clean (100)-oriented TiN surface, C atom (bonded to 3 H and C; one of 2 alike) of intact adsorbed acetylacetone (enol), adsorbed at a surface density of 0.86 × 10¹⁴ per cm²
functional: r2SCAN ΔSCF on r2SCAN+rVV10 geometries
remark: not checked against measurements
initial-state part of the C 1s shift (relative to C bonded to 3 H and C in gaseous Hacac, 1.49 Å from its heavy neighbour, after adding the adsorbate-free surface's work function): -1.13 eV